HSE06-D3(BJ)//r2SCAN+rVV10 with a ωB97M-V cluster correction predicts that the etch step H2O2(g) → H2O (near the surface, with no covalent bond to it) + O (on the site's own Si and its neighbour Ge), with the surface's Si-Ge (the named bond) parted (the first reaction of H2O2 near the Si-Ge dimer bond of (*Ge)2(*GeH)SiH; Ge in place of three of the site's Si neighbours) on Si(100)-(2×1), with one H on each dimer atom (1.18 nm² cell) (remark: not checked against measurements) has a reactant adsorption energy before reaction (negative means binding) of -0.23 eV and a reaction energy with the separated reactants as the zero of energy of -4.78 eV.